PBEsol run on Ca4Po3Te (space group Pm-3m), under biaxial strain of +2.4% in the (001) plane finished: total energy per atom referenced to zero strain = 10.20 meV atom⁻¹, mean in-plane stress (negative in compression) = 1.939 GPa